Simulation summary

We ran r2SCAN+rVV10 on the reaction MoO2Cl2 → MoO2Cl* + Cl* at a full inhibitor layer of bis(dimethylamino)dimethylsilane (bound by SiMe2(NMe2)2 → SiC6H17N2* + ½ H2; 1.2 per nm²), less one molecule per cell, on bare Pt(111) (1.67 nm² cell) and found that its Bader charge of the reacting Pt atom at the transition state is 0.02 e, its Bader charge of the reacting Mo atom at the transition state is 2.23 e and its Bader charge of the reacting Cl atom at the transition state is -0.46 e.